Q: What does r²SCAN give for In8SbAs7 (F-43m)?
A: The net moment is 0.0 μB per atom.

Q: What does r²SCAN give for Li$_{2}$TiGeO$_{5}$ (P4/nmm, No. 129)?
A: The net moment is 0.0 μB per atom.

Task: estimate the r²SCAN result for AgCd$_{2}$AlSe$_{4}$ (I$\bar{4}$2m, No. 121).
Answer: net moment 0.0 μB per atom

Task: estimate the r²SCAN result for beta-Ge$_{3}$N$_{4}$ (P6$_{3}$/m, No. 176).
Answer: net moment 0.0 μB per atom

Q: What does HSE06+D3 give for zircon-type ScPO$_{4}$?
A: The net moment is 0.0 μB per atom.

Q: What does r²SCAN give for BaNb$_{7}$O$_{9}$ (P4/mmm, No. 123)?
A: The net moment is 0.0 μB per atom.

Task: estimate the r2SCAN0 result for YZrF7 (P21).
Answer: net moment 0.0 μB per atom

Q: What does r²SCAN give for HgGa$_{4}$P$_{4}$Se (R3m, No. 160)?
A: The net moment is 0.0 μB per atom.

Task: estimate the HSE06+D3 result for wurtzite InAs.
Answer: net moment 0.0 μB per atom

Q: What does r²SCAN give for Pd$_{2}$Tl (Pnma, No. 62)?
A: The net moment is 0.0 μB per atom.

Task: estimate the r²SCAN result for Zr4NbC5 (I4/mmm).
Answer: net moment 0.0 μB per atom

Q: What does r2SCAN+U give for TlGa(SO$_{4}$)$_{2}$ (P321, No. 150)?
A: The net moment is 0.0 μB per atom.

Q: What does r2SCAN+rVV10 give for Rb$_{2}$Sn$_{2}$O$_{3}$ (Pnma, No. 62)?
A: The net moment is 0.0 μB per atom.

Task: estimate the r²SCAN result for ScZr$_{4}$Se$_{8}$ (R$\bar{3}$m, No. 166).
Answer: net moment 0.0 μB per atom

Task: estimate the HSE result for Zr3O3N2 (Cmcm).
Answer: net moment 0.0 μB per atom

Q: What does r2SCAN+rVV10 give for calcite-type InBO$_{3}$?
A: The net moment is 0.0 μB per atom.

Q: What does r²SCAN give for LaB$_{2}$C$_{2}$ (P4/mbm, No. 127)?
A: The net moment is 0.0 μB per atom.

Task: estimate the r²SCAN result for Ti$_{2}$CuGe$_{4}$ (Cmcm, No. 63).
Answer: net moment 0.0 μB per atom

Q: What does r²SCAN give for LiYSe$_{2}$ (R$\bar{3}$m, No. 166)?
A: The net moment is 0.0 μB per atom.

Task: estimate the r2SCAN+rVV10 result for AgMg$_{2}$GaS$_{4}$ (I$\bar{4}$2m, No. 121).
Answer: net moment 0.0 μB per atom

Task: estimate the r²SCAN result for Cu2BeGeSe4 (I-42m).
Answer: net moment 0.0 μB per atom

Task: estimate the r2SCAN+rVV10 result for IrBi2 (P21/c).
Answer: net moment 0.0 μB per atom

Q: What does PBE0 give for RaLu$_{2}$O$_{4}$ (Cmcm, No. 63)?
A: The net moment is 0.0 μB per atom.

Q: What does r²SCAN give for RbGe (I4$_{1}$/acd, No. 142)?
A: The net moment is 0.0 μB per atom.